crystal & symmetry & system & method & remark & result \\
\hline
Zr$_{2}$AgCu & P4mm, tetragonal & - & PBEsol & without LO-TO splitting & highest-frequency Γ mode without LO–TO splitting 219 cm^-1 \\
ScTi$_{2}$Al$_{4}$ & I4/mmm, tetragonal & - & r2SCAN & - & calculated density 3.382 g cm⁻³; average nearest-neighbour interatomic distance 2.704 Å; unit-cell parameter a 6.727 Å; lattice parameter c 5.395 Å; average of the 4 shortest interatomic distances from the Sc site 2.871 Å \\
PbMg$_{3}$Se$_{2}$Te$_{2}$ & Amm2, orthorhombic & - & DD-RSH-CAM & - & computed E$_{gap}$ 2.64 eV \\
Ba3LaO4 & C2/m & -4.5% biaxial strain in the (001) plane & PBEsol & - & lowest ω$_{opt}$(Γ) (< 0 if imaginary) 81.72 cm^-1 \\